First-principles data

* trigonal Bi2MgCdZnI12 (space group P312, #149): DFT-r2SCAN density 5.17 g/cm³, energy above competing phases 34 meV/atom, cohesive energy 2.09 eV/atom
* monoclinic Na2CdSiSe4 (space group C2, #5): HSE06+D3 net magnetic moment 0.00 μB per atom